crystal & symmetry & case & functional & remark & smallest B-N bond distance at the B core [Å] & max. B-N bond length, B core [Å] & d(B-B) at the B core [Å] \\
\hline
cubic boron nitride (BN) & F$\bar{4}$3m, cubic & 90° Shockley partial dislocation, Burgers vector 1/6⟨112⟩, line along ⟨110⟩, glide plane (111), lowest core structure found, dipole array with cores 12 Å apart & r2SCAN & not checked against measurements & 1.44 & 1.87 & 1.77 \\